Simulation summary

| compound | space group | method | bulk modulus B_0 [GPa] |
|---|---|---|---|
| monoclinic Al2Ag2Te3Se | C2, monoclinic | r2SCAN+rVV10 | 52 |
| rhombohedral IrBi15Lu16O48 | R3, rhombohedral | r2SCAN meta-GGA | 97 |
| hexagonal Fe3MnTi2 | P63/mmc, hexagonal | r2SCAN meta-GGA | 122 |
| Zr4C3 | C2/m | r2SCAN meta-GGA | 181 |